First-principles data

r²SCAN + T-matrix and Boltzmann transport run on 4H-SiC, La substituting for C (La_C), 4H polytype, hexagonal (h) C site, charge +2, 1 unpaired electron, La relaxed off the site, no free-carrier scattering, 1e20 defects/cm³ (remark: this method missed its lab check on dopants that give free carriers; the defect's scattering is probably a little low; leaves out scattering by the defect's spin or reorientation) finished: in-plane (⊥ c) lattice thermal conductivity at room temperature = 119 W/m·K, κ_ph(300 K) along c = 107 W/m·K
HSE06 (partly with r²SCAN force constants) + T-matrix and Boltzmann transport run on monoclinic Ga2O3, Mo substituting for Ga (Mo_Ga), tetrahedral Ga site, charge +1, 2 unpaired electrons, no free-carrier scattering, 1e20 defects/cm³, averaged over directions (remark: the same calculation in r2SCAN missed its lab check on dopants that give free carriers; leaves out scattering by the defect's spin or reorientation) finished: lattice thermal conductivity κ_L at room temperature in the mass-only approximation for defect scattering = 16.0 W/m·K